Computed values

Q: What does r²SCAN+rVV10 give for Li2ReCl6 (#148)?
A: The field gradient Vzz (Li) is 0.00 ×10²¹ V/m², the field gradient Vzz (Re) is 0.47 ×10²¹ V/m², the field gradient's asymmetry (Re) is 0.49, the quadrupole coupling size (Re) is 21.9 MHz, the highest NQR line (Re) is 6.29 MHz and the field gradient Vzz (Cl) is 13.8 ×10²¹ V/m².